DFT results

At the ωB97M-V/SMD//B3LYP-D4 level, the aqueous cleavage of the Si-N bond of Si(OH)-NH at a corner of the cage Si4(NH)6, whose other corners bear H (a cluster model of silicon nitride) by H3PO4 (3 further explicit waters, etchant at 1 mol/L, associative path) (remark: this method missed its lab check) shows an electronic energy of INT1 (adduct) relative to the isolated reactants of -103.0 kJ mol⁻¹, a relative electronic energy of the second intermediate (adduct, separated reactants set to zero) of -93.7 kJ mol⁻¹, an electronic energy of the second saddle point (H transfer) relative to the separated-reactant asymptote of -87.7 kJ mol⁻¹ and an Eel(INT3, adduct) − Eel(separated reactants) of -109.2 kJ mol⁻¹.
According to ωB97M-V/SMD//B3LYP-D4, the aqueous cleavage of the Si-Si bond of SiF3-Si(SiH3)2GeH3 (a cluster model of SiGe) by F⁻ (3 further explicit waters, etchant at 1 mol/L, associative path) (remark: this method missed its lab check) has an electronic energy of INT1 (adduct) relative to the isolated reactants of -99.2 kJ mol⁻¹, a second-transition-state electronic energy ΔE measured from the isolated reactants (Si–O bond making) of -83.5 kJ mol⁻¹, a relative electronic energy of the second intermediate (adduct, separated reactants set to zero) of -100.9 kJ mol⁻¹, an electronic energy of INT3 with respect to the isolated reactants, scissile bond broken and a new group attached to the central atom of -72.2 kJ mol⁻¹, a TS4 (2-fold H transfer) ΔEel vs. infinitely separated reactants of -66.7 kJ mol⁻¹ and a relative electronic energy of the product complex (separated reactants set to zero) of -193.4 kJ mol⁻¹.